Calculated properties

Crystal & Case & Method & Remark & Result \\
\hline
bare W(110) & reaction C2H5O* → C2H4O + H* at a full inhibitor layer of ethanol (bound by EtOH → C2H5O* + ½ H2; 6.7 per nm²), 1.48 nm² cell & r2SCAN+rVV10 & - & transition-state Bader charge of the reacting C atom 0.38 e; transition-state Bader charge of the reacting O atom -1.20 e; transition-state Bader charge of the reacting H atom -0.24 e \\
polar Pca2₁ phase of HfO$_{2}$ with 6.25 cat.% Ce & Hf$_{30}$Ce$_{2}$O$_{64}$ SQS (one configuration), (001) film, in-plane strain +1% biaxial, single domain, long axis labelled 1, polarization axis labelled 3 with its sense taken from the fluorite parent & r2SCAN+rVV10 & - & clamped-ion contribution to the piezoelectric constant e33 0.60 C/m2; internal-strain term of e33 -2.39 C/m2; clamped-ion elastic constant C33 435 GPa \\
amorphous InGaZnO4 (cooled at 270 K/ps) & O atom (bonded to 1 Ga and 3 Zn; to 1 Ga and 2 Zn without the defect; 3.19 Å from the defect) at an O vacancy holding one H (charge +1; as H on metal; the missing O was bonded to 1 In and 2 Zn; nearest metals Zn at 1.8 Å, In at 2.2 Å, Zn at 2.3 Å, In at 2.8 Å and Ga at 3.1 Å) & r2SCAN & such values missed their lab check; a learned potential made the glass; includes a lasting rearrangement of the glass & ¹⁷O quadrupole coupling constant (C_Q) -3.79 MHz; asymmetry parameter of the nuclear quadrupole interaction 0.50 \\
bixbyite In$_{2}$O$_{3}$ & point defect S$_{\mathrm{O}}$, charge +1, spin 1/2, about C1 symmetry, nucleus: In with 6 O at 2.16 to 2.23 Å, 3.5 Å from the atom with the most spin & HSE06 & this charge is never the stable one; the isotropic part lacks core polarization & ¹¹⁵In HFC tensor principal value closest to zero -52.1 MHz; A(¹¹⁵In) principal value (second largest in magnitude) -52.7 MHz; A(¹¹⁵In) principal value (largest in magnitude) -56.5 MHz \\
La in place of Hf paired with a vacancy of O at the 180° domain wall on (100) in polar orthorhombic (Pca21) HfO2 & with the tetragonal pattern kept and the polar layers in register, charge +1, defect at (0.5, 0, 0.5) and (0.25, -0.25, 0.25) of the non-polar parent's cell, 3-fold O site, one defect per 51 Å² of wall, wall moving with oxygen staying in its cation tetrahedron & LDA on r2SCAN+rVV10 geometries & not checked against measurements; depends on the cell's width & energy barrier for moving the defect-free domain wall over the same wall area 0.316 eV \\
scission of surface-bound CCHC(CHC)CHC into surface-bound CCHCCHC and CHC on Ni(111) & - & harmonic transition-state theory on rev-vdW-DF2 & this method missed its lab check on barriers & decadic logarithm of the forward rate coefficient in s⁻¹ at 200 °C 0.8; decadic logarithm of the forward rate coefficient in s⁻¹ at 300 °C 3.0; decadic logarithm of the forward rate coefficient in s⁻¹ at 400 °C 4.6; base-10 logarithm of the per-site reverse rate constant in s⁻¹ at 300 °C and unit coverages 4.1 \\
one F atom replacing one O atom in amorphous In-Ga-Zn oxide (In:Ga:Zn atomic ratio 2:3:1) & at an O position whose bonds measured 1.86 and 2.06 Å to Ga and 2.20 and 2.23 Å to In before the defect was created & DD-PBE0 & a learned potential made the glass; not checked against measurements; one site in one model; includes a lasting rearrangement of the glass & (1+/1-) thermodynamic transition level below the conduction band edge 0.02 eV \\
180° domain wall on the (11$\bar{2}$0) plane in wurtzite AlN & armchair polarity-inversion boundary at -3% biaxial strain across the c axis & r2SCAN & not checked against measurements & wall energy 327.5 mJ/m²; domain-wall migration barrier per unit area 413.3 mJ/m²; polarization change across the domain wall 298.6 μC/cm² \\